According to r2SCAN+D3(BJ), ZrTe2 [R-3m] (+1% biaxial strain in the (0001) plane) has a mean density of states in a window of roughly ±0.2 eV centred on E_F of 0.183 states/eV per atom, an average v_F of 3.934 10⁵ m/s, an E(ε) − E(0) of 1.706 meV/atom and an average in-plane stress (tensile positive) of 0.859 GPa.

At the PBEsol level, Ga2 Mg1 N4 Pb1 [No. 121] shows a m_e* of 0.09 mₑ.

According to r2SCAN, TiFe2Co2Au [Imm2] (+2% biaxial strain in the (001) plane) (remark: doubtful) has a first-shell Fe bond distance (max.) of 2.491 Å and a perpendicular strain ε_⊥ along the (001) normal of -1.822 %.

At the TASK level, C1 Li1 Lu1 [No. 216] shows a m_e* of 0.76 mₑ.

According to DSH+SOC, Bi1 F12 Mg1 Sb1 [No. 1] has a calculated VBM–CBM gap of 8.6 eV.

At the PBEsol+DMFT level, Al1 Bi1 La1 O6 Ru1 [No. 146] (at 3 GPa) shows a largest local d moment surviving at long times in the paramagnet of 0.890 μ_B and a largest equal-time local magnetic moment of any d shell of 1.364 μ_B.

At the PBEsol level, Al4 Ga2 N5 P1 [No. 156] shows a bulk modulus B_0 of 163 GPa.

According to r2SCAN, Fe1 O1 Pd1 Te1 [No. 129] (at 1.5 GPa) (remark: doubtful: it relaxed to a cell whose proportions differ from the given one's by over 8%) has a V/N of 17 A^3/atom.